Q: What does transition-state theory on r²SCAN+rVV10 give for the reaction O-H* + MoCl5 → O-MoCl4* + HCl at a full inhibitor layer of trimethoxy(propyl)silane (bound by Si(nPr)(OMe)3 + H* → SiC5H13O2* + CH4O; 2.8 per nm²), less one molecule per cell, on a-SiO$_2$ (4.1 OH/nm²) (10 Pa gas pressure, 1.45 nm² cell) (remark: not checked against measurements; one patch of a glass that a learned potential made; the slab has a lower form; with estimated vibrations)?
A: The lg(k$_{des}$/s⁻¹) for gaseous product desorption, T = 400 °C is 12.7 and the log10 of the probability of reaction per gas-surface collision at 400 °C is -4.2.